Q: What does SevenNet-l3i5+D3(BJ) (machine-learned potential) give for Cs3TeO4F (P-43m) (-1.5% equibiaxial strain in (111))?
A: The volume per atom is 26 Å^3/atom.

Q: What does rVV10 give for CsTaOI3Br (P1)?
A: The lowest optical-branch frequency at the BZ center (negative for an imaginary mode) is 37.56 cm^-1.

Task: estimate the r2SCAN meta-GGA result for TaIrGe (F-43m) (-1% biaxial strain in the (110) plane) (remark: without LO-TO splitting).
Answer: highest-frequency Γ mode without LO–TO splitting 216 cm^-1

Task: estimate the optB88-vdW result for Sc4CS2 (Cmmm).
Answer: electronic DOS in a window of about ±0.2 eV centered on the Fermi energy 0.572 states/eV per atom

Q: What does DFT-LDA give for BaPtGaSn2 (Imm2)?
A: The electronic DOS in a window of about ±0.2 eV centered on the Fermi energy is 0.396 states/eV per atom.

Task: estimate the HSE06 hybrid DFT result for Al5NAs4 (Imm2) (in the Ga5NAs4 lattice).
Answer: calculated minimum direct band gap 0.732 eV

Q: What does DFT-LDA give for Sc2Co2MnRuGe4 (C222) (remark: not the ground state; doubtful)?
A: The volume per atom is 15 Å^3/atom.

Task: estimate the DFT-LDA result for Sn2Ge3Se2TeS2 (Cm) (remark: doubtful: it includes the strain energy of another functional's geometry).
Answer: mixing energy relative to Sn2Ge3Se2Te3 and Sn2Ge3Se2S3 in the Cm structure 5.721 meV per atom